Within DFT-r2SCAN, CoF6K2Zn (P4/mmm, no. 123) is found to have a magnetic moment of 0.0 Bohr magnetons per atom. CeB6 (cerium hexaboride) (Pm-3m, no. 221) (uniaxial strain ∥ [111]: +1%) was studied in DFT-PBE, where its magnetic moment equals 0.1 Bohr magnetons per atom. Within DFT-PBEsol, Cl6CrK3Na (R-3m, no. 166) (at 2 GPa) is found to have a magnetic moment of 0.4 Bohr magnetons per atom. Within DFT-PBE, corundum-type manganese(III) oxide (R-3c, no. 167) (remark: not the ground state) is found to have a magnetic moment of 1.3 Bohr magnetons per atom. Within DFT-PBEsol, Al4Co15 (P4/mmm, no. 123) (biaxially strained by -2% in the (001) plane) is found to have a magnetic moment of 1.1 Bohr magnetons per atom. Co4FePt3 (I4/mmm, no. 139) was studied in DFT-PBEsol, where its magnetic moment equals 1.4 Bohr magnetons per atom. ReSe4Sn (P-3m1, no. 164) (at 2 GPa) was studied in rev-vdW-DF2, where its magnetic moment equals 0.1 Bohr magnetons per atom. Ga4In5La11Mn4 (Cmmm, no. 65) was studied in DFT-PBE, where its magnetic moment equals 0.5 Bohr magnetons per atom. As measured, Fe2Y (Fd-3m) has a saturation moment per atom of 0.97 μB. Within DFT-PBE, Fe2Y (Fd-3m, no. 227) is found to have a magnetic moment of 1.0 Bohr magnetons per atom. Co3FeMnNi3 (P-4m2, no. 115) (at 3 GPa) was studied in DFT-PBEsol, where its magnetic moment equals 1.4 Bohr magnetons per atom. Within DFT (LDA), BaMn2O6Pb (P-6m2, no. 187) is found to have a magnetic moment of 0.6 Bohr magnetons per atom. Within DFT-r2SCAN, Zn3TlCrO6 (R3m) is found to have a magnetic moment of 0.3 Bohr magnetons per atom. MoReS3Te (P3m1) (at 2 GPa) was studied in SCAN, where its magnetic moment equals 0.1 Bohr magnetons per atom. Within DFT-PBEsol, CdCl4Ni (I-4, no. 82) is found to have a magnetic moment of 0.3 Bohr magnetons per atom. Experiment gives CdCr2S4 (spinel, Fd-3m) a saturation moment per atom of 0.793 μB (single crystal, 4.2 K, vapor transport grown). Within DFT-PBE, spinel cadmium chromium sulfide (biaxially strained by -1% in the (001) plane) is found to have a magnetic moment of 0.9 Bohr magnetons per atom. Within DFT-r2SCAN, MnCoNi6 (Pmm2) (+2% uniaxial strain along [010]) is found to have a magnetic moment of 1.2 Bohr magnetons per atom.